Task: estimate the hybrid DFT (HSE06) result for a (100) thin film of InSnBi (about 9 Å thick, with gold in place of the outermost indium) (remark: doubtful).
Answer: mean density of states in a window of roughly ±0.2 eV centred on E$_{F}$ 0.442 states/eV per atom

Task: estimate the DFT (r2SCAN) result for a (100) film of CaMg2Cu4 (about 13 Å thick (on the ordered crystal's own axes)).
Answer: mean density of states in a window of roughly ±0.2 eV centred on E$_{F}$ 0.412 states/eV per atom

Q: What does r²SCAN+SOC give for a (0001) thin film of MnIr$_{2}$Al$_{4}$ (about 13 Å thick, orientation given in the ordered crystal's axes, with tin in place of the outermost aluminum)?
A: The mean density of states in a window of roughly ±0.2 eV centred on E$_{F}$ is 0.458 states/eV per atom, the largest local magnetic moment (spin contribution) is 3.498 μB and the largest single-atom μ$_{orb}$ (magnitude) is 0.020 μB.

Q: What does BEEF-vdW give for the (0 0 1) facet of Zr$_{2}$Ni$_{7}$ (space group C2/m) (17.9 Å thick layer)?
A: The mean density of states in a window of roughly ±0.2 eV centred on E$_{F}$ is 0.976 states/eV per atom.

Task: estimate the DFT-PBEsol result for the (10$\bar{1}$0) facet of NbCu$_{2}$ (space group P6$_{3}$/mmc) (4.2 Å thick layer).
Answer: mean density of states in a window of roughly ±0.2 eV centred on E$_{F}$ 0.768 states/eV per atom

Q: What does MS-B86bl give for the (0001) surface of Ti4Co3 (space group P63/m) (10.5 Å film)?
A: The mean density of states in a window of roughly ±0.2 eV centred on E$_{F}$ is 0.943 states/eV per atom.

Q: What does HSEsol give for the (1 0 0) facet of MgAg$_{8}$Sn$_{2}$ (space group C2/m) (14.6 Å thick layer)?
A: The mean density of states in a window of roughly ±0.2 eV centred on E$_{F}$ is 0.244 states/eV per atom.

Task: estimate the rev-vdW-DF2 result for Bi2Te3-type diindium tritelluride.
Answer: mean density of states in a window of roughly ±0.2 eV centred on E$_{F}$ 0.303 states/eV per atom

Q: What does DFT (LDA) give for the (11-20) surface of Np2NSb (space group R-3m) (10.0 Å film)?
A: The mean density of states in a window of roughly ±0.2 eV centred on E$_{F}$ is 2.976 states/eV per atom and the spin polarisation of the electronic states near the Fermi level is 75.18 %.

Q: What does hybrid DFT (HSE06) give for the (1 0 1) facet of PtPd$_{2}$Al (space group I4/mcm) (11.1 Å thick layer)?
A: The mean density of states in a window of roughly ±0.2 eV centred on E$_{F}$ is 0.384 states/eV per atom.

Task: estimate the hybrid DFT (HSE06) result for the (1 0 0) facet of Y$_{3}$PSb$_{2}$ (space group I4/mmm) (10.5 Å thick layer) (remark: doubtful).
Answer: mean density of states in a window of roughly ±0.2 eV centred on E$_{F}$ 0.225 states/eV per atom

Task: estimate the DFT-PBEsol result for the (1 0 0) facet of Pt$_{4}$Ni$_{3}$Ga (space group I4/mmm) (7.7 Å thick layer).
Answer: mean density of states in a window of roughly ±0.2 eV centred on E$_{F}$ 1.366 states/eV per atom, spin polarisation of the electronic states near the Fermi level -38.36 % and largest local magnetic moment (spin contribution) 0.674 μB

Q: What does DFT (r2SCAN) give for the (1 0 0) facet of TiPt$_{4}$ (space group Imma) (7.9 Å thick layer)?
A: The mean density of states in a window of roughly ±0.2 eV centred on E$_{F}$ is 0.723 states/eV per atom.

Q: What does TM give for a (11$\bar{2}$0) thin film of ScMoC$_{2}$ (about 8 Å thick, orientation given in the ordered crystal's axes, with hafnium in place of the outermost scandium)?
A: The mean density of states in a window of roughly ±0.2 eV centred on E$_{F}$ is 0.541 states/eV per atom, the spin polarisation of the electronic states near the Fermi level is 1.77 % and the largest local magnetic moment (spin contribution) is 0.401 μB.

Q: What does DFT (LDA) give for the (1 1 0) facet of CoGaGe (space group F$\bar{4}$3m) (11.8 Å thick layer)?
A: The mean density of states in a window of roughly ±0.2 eV centred on E$_{F}$ is 0.725 states/eV per atom.

Q: What does hybrid DFT (HSE06) give for the (0 1 0) facet of Pd$_{5}$Au$_{2}$Zn$_{2}$ (space group C2/m) (4.0 Å thick layer)?
A: The mean density of states in a window of roughly ±0.2 eV centred on E$_{F}$ is 0.286 states/eV per atom.

Q: What does HSE06+D3(BJ) give for a two-dimensional structure of BiTeSe$_{4}$ (space group P2/m) (2 monolayers)?
A: The mean density of states in a window of roughly ±0.2 eV centred on E$_{F}$ is 0.353 states/eV per atom.

Q: What does DFT-PBEsol give for HfAu$_{5}$ (space group Cmmm)?
A: The mean density of states in a window of roughly ±0.2 eV centred on E$_{F}$ is 0.456 states/eV per atom.

Q: What does DFT-PBEsol give for the (1 1 0) facet of ZrRuIn (space group Cmcm) (8.1 Å thick layer)?
A: The mean density of states in a window of roughly ±0.2 eV centred on E$_{F}$ is 0.662 states/eV per atom.

Task: estimate the hybrid DFT (HSE06) result for Ni$_{2}$Zr$_{3}$Ge$_{4}$ (space group C2/m).
Answer: mean density of states in a window of roughly ±0.2 eV centred on E$_{F}$ 0.349 states/eV per atom

Q: What does hybrid DFT (HSE06) give for the (1 1 0) facet of Ta$_{2}$MoPd (space group P4/mmm) (9.1 Å thick layer) (remark: doubtful)?
A: The mean density of states in a window of roughly ±0.2 eV centred on E$_{F}$ is 0.485 states/eV per atom.

Q: What does DFT-PBEsol give for the (1 1 0) facet of AgCuSn (space group F$\bar{4}$3m) (10.7 Å thick layer) (remark: doubtful)?
A: The mean density of states in a window of roughly ±0.2 eV centred on E$_{F}$ is 0.436 states/eV per atom.

Q: What does DFT (r2SCAN) give for the (10$\bar{1}$0) facet of WTi$_{2}$O$_{6}$ (space group P$\bar{3}$1m) (12.9 Å thick layer)?
A: The mean density of states in a window of roughly ±0.2 eV centred on E$_{F}$ is 0.333 states/eV per atom, the spin polarisation of the electronic states near the Fermi level is 89.75 % and the largest local magnetic moment (spin contribution) is 0.681 μB.

Q: What does DFT (LDA) give for the (100) surface of W3Al8 (space group C2/m) (13.4 Å film)?
A: The mean density of states in a window of roughly ±0.2 eV centred on E$_{F}$ is 0.479 states/eV per atom.

Q: What does DFT (LDA) give for the (100) surface of HfCrN (space group P4/nmm) (9.3 Å film) (remark: doubtful)?
A: The mean density of states in a window of roughly ±0.2 eV centred on E$_{F}$ is 0.588 states/eV per atom, the spin polarisation of the electronic states near the Fermi level is 6.80 % and the largest local magnetic moment (spin contribution) is 1.642 μB.

Task: estimate the hybrid DFT (HSE06) result for the (1 0 1) facet of Y$_{5}$Sn$_{3}$ (space group I4/mcm) (8.1 Å thick layer).
Answer: mean density of states in a window of roughly ±0.2 eV centred on E$_{F}$ 0.661 states/eV per atom

Task: estimate the DFT-PBEsol result for the (11$\bar{2}$0) facet of ScPt$_{4}$Al$_{3}$ (space group R$\bar{3}$m) (4.3 Å thick layer) (remark: doubtful).
Answer: mean density of states in a window of roughly ±0.2 eV centred on E$_{F}$ 0.611 states/eV per atom

Q: What does hybrid DFT (HSE06) give for the (10-10) surface of Sc3As2S (space group P-3m1) (13.1 Å film)?
A: The mean density of states in a window of roughly ±0.2 eV centred on E$_{F}$ is 0.390 states/eV per atom.

Task: estimate the DFT (r2SCAN) result for the (1 0 0) facet of Pd$_{7}$In (space group I4/mmm) (3.9 Å thick layer).
Answer: mean density of states in a window of roughly ±0.2 eV centred on E$_{F}$ 1.481 states/eV per atom

Q: What does hybrid DFT (HSE06) give for a (100) film of HfTa2Al2 (about 11 Å thick (on the ordered crystal's own axes), with In for the outermost Al)?
A: The mean density of states in a window of roughly ±0.2 eV centred on E$_{F}$ is 0.683 states/eV per atom.

Q: What does DFT-PBEsol give for the (1 0 0) facet of Co$_{4}$Pt$_{4}$Ni (space group I4/mmm) (7.9 Å thick layer)?
A: The mean density of states in a window of roughly ±0.2 eV centred on E$_{F}$ is 1.173 states/eV per atom, the spin polarisation of the electronic states near the Fermi level is -52.47 % and the largest local magnetic moment (spin contribution) is 2.030 μB.

Task: estimate the DFT (r2SCAN) result for the (111) surface of In3Sn (space group Pm-3m) (5.4 Å film) (remark: doubtful).
Answer: mean density of states in a window of roughly ±0.2 eV centred on E$_{F}$ 0.381 states/eV per atom